{"compound": "8H-ZnS", "space_group": "P6₃mc", "system": "+0.75% uniaxial strain along [0001]", "method": "GGA-PBE", "a [angstrom]": 3.839, "c lattice constant [angstrom]": 25.34, "calculated density [g/cm³]": 4.003, "average distance from each atom to its closest neighbor [angstrom]": 2.357, "shortest S–neighbor distance in the first coordination shell [angstrom]": 2.357, "longest center-to-vertex distance in the S coordination polyhedron [angstrom]": 2.368, "experimental value": "unstrained ZnS (8H, P63mc): a = 3.82, c = 24.96 Å; unstrained ZnS (wurtzite, P63mc): density 4 g/cm³ (specific gravity)"}